AuCu3-type ThSn3 (Pm-3m), -3% biaxial strain in the (001) plane, other dimensions held by DFT-PBEsol => mean density of states in a window of roughly ±0.2 eV centred on E_F 0.679 states/eV per atom, Fermi velocity averaged over the Fermi surface 5.845 10⁵ m/s, E(ε) − E(0) 26.56 meV/atom, average in-plane stress (σ_xx + σ_yy)/2 (tensile > 0) -6.029 GPa
RbLiTa2O6 (Amm2, #38), (001) biaxial strain, ε_∥ = -3%, ε_⊥ = 0 by DFT-PBE => calculated minimum vertical band gap 3.108 eV
MnRu2Al (I4/mmm), on the lattice of MnFe2Al by DFT (LDA) => mean density of states in a window of roughly ±0.4 eV centred on E_F 0.358 states/eV per atom, maximum spin magnetic moment on a single atom 1.949 μB
CV2 (P-3m1, #164) by DFT-r2SCAN => mean density of states in a window of roughly ±0.2 eV centred on E_F 0.406 states/eV per atom, Fermi velocity averaged over the Fermi surface 2.321 10⁵ m/s
Al2AsBi (P-4m2, #115) by DFT-PBE => lowest q = 0 optical phonon frequency ν_opt (minus sign if imaginary) 54.24 cm^-1
Hf3NiSi4 (Pm, #6), keeping the Ti3NiSi4 lattice by DFT-PBEsol => average nearest-neighbor distance 2.435 angstrom, average distance from the Hf site to the atoms in its nearest-neighbour shell 2.682 angstrom
Pb2ZrSnO6 (I4/m, #87), P = 8 GPa by HSE06@PBE => calculated minimum vertical band gap 3.434 eV
TaWCrC (P3m1, #156) by rSCAN (remark: doubtful: it includes the strain energy of another functional's geometry) => relative energy vs. the P-3m1 ordering with 0% heteroatomic pairs -6.149 meV/atom
PbZnSnSe4 (I-4, #82), +2% uniaxial deformation along [001] by HSE06@PBE => calculated minimum vertical band gap 1.801 eV
rutile tin(IV) oxide, biaxial ε_∥ = +2%, (001) plane by DFT (LDA) (remark: without LO-TO splitting) => top zone-centre optical mode 721 cm^-1 [measured: unstrained SnO2 (rutile, P42/mnm): highest zone-centre phonon 776 cm⁻¹ (B2g Raman)]
BiSbS3 (R3m, #160) by PET-MAD-S 1.6+D3(BJ) (machine-learned potential) => K_0 40 GPa
Ru4Pt2NiAl7 (P4mm, #99) by DFT-r2SCAN => cell volume per atom 13.3 Å³/atom
HfMoCN (R3m) by DFT-PBE => mean density of states in a window of roughly ±0.2 eV centred on E_F 0.511 states/eV per atom
Al2NP (P-4m2, #115), Pm-ordered, unlike-pair fraction 67% by DFT-PBE (remark: doubtful: it includes the strain energy of another functional's geometry) => energy relative to the R3m ordering -52.76 meV/atom
NaBiO2 (R-3m, #166) by MACE-MPA-0 (machine-learned potential) => shear modulus (VRH average) 30.96 GPa, isotropic Young's modulus in the Voigt–Reuss–Hill (VRH) scheme 79.41 GPa, c11 134.2 GPa, c12 53.54 GPa, c13 28.50 GPa, c33 82.36 GPa
CoNi3CuAl5 (P4mm, #99) by DFT (LDA) => net magnetic moment μ 0.03 μ_B/atom
Ta2CP (P63/mmc) by DFT-PBEsol (remark: without LO-TO splitting) => top zone-centre optical mode 658 cm^-1
WMoS2Se2 (P-6m2, #187), biaxial ε_∥ = -4.5%, (0001) plane by PBE+D3(BJ) => lattice strain perpendicular to the (0001) planes 1.713 %
Zr4Al3 (P6/mmm, #191), biaxial ε_∥ = -2.4%, (0001) plane by DFT-r2SCAN => lattice strain perpendicular to the (0001) planes 1.508 %
SnSeS (P1, #1) by GW (G0W0 from PBE) => calculated minimum vertical band gap 1.508 eV
ScB5P6 (Amm2), on the lattice of AlB5P6 by optB86b-vdW => mean density of states in a window of roughly ±0.4 eV centred on E_F 0.173 states/eV per atom
Ge3Si3N8 (C2, #5), +0.5% uniaxial deformation along [100] by GLLB-SC => electron effective mass 0.33 m_e
Zr2FeSe2S2 (Cm, #8) by DFT-PBE => net magnetic moment μ 0.29 μ_B/atom
Al3Ga3N4Sb2 (P3m1, #156) by rVV10 => cell volume per atom 16.4 Å³/atom